Calculated properties

Crystal	System	Theory	Remark	Core-level C 1s binding-energy shift (relative to C bonded to 3 H and C in gaseous InMe2(OiPr)) [eV]
SiO2(101) (α-cristobalite, single SiOH: 4.9 nm⁻²)	C atom (in C5H14InO; bonded to 3 H and C; one of 2 alike) of reacted InMe2(OiPr) (turned into C5H14InO (with H from the slab, on O)), adsorbate coverage of 0.61 per nm²	HSE06 ΔSCF on r2SCAN+rVV10 geometries	not checked against measurements; other products may be lower	0.84